1. bare TiN(100), dicarbonyl(cyclopentadienyl)cobalt adsorbed, 1.16 nm² cell: transition-state theory on optB88-vdW//r2SCAN+rVV10 (remark: not checked against measurements; the adsorbed molecule has a nearly broken bond) activation energy of non-dissociative desorption at 250 °C (Arrhenius) 2.06 eV, decadic logarithm of the molecular desorption rate constant in s⁻¹ at 150 °C -7.1, decadic logarithm of the molecular desorption rate constant in s⁻¹ at 250 °C -2.4, decadic logarithm of the molecular desorption rate constant in s⁻¹ at 350 °C 0.8, decadic logarithm of the molecular desorption rate constant in s⁻¹ at 450 °C 3.0
2. amorphous SiO$_{2}$ (4.1 OH per nm²) that has undergone O-H* + MoOF$_{4}$ → O-MoOF$_{3}$* + HF, H2 adsorbed, 1.45 nm² supercell: transition-state theory on HSE06-D3(BJ)//r2SCAN+rVV10 (remark: not checked against measurements; one patch of a glass that a learned potential made; the slab has a lower form) activation energy of non-dissociative desorption at 250 °C (Arrhenius) 0.03 eV, decadic logarithm of the molecular desorption rate constant in s⁻¹ at 150 °C 11.9, decadic logarithm of the molecular desorption rate constant in s⁻¹ at 250 °C 11.9, decadic logarithm of the molecular desorption rate constant in s⁻¹ at 350 °C 12.0, decadic logarithm of the molecular desorption rate constant in s⁻¹ at 450 °C 12.0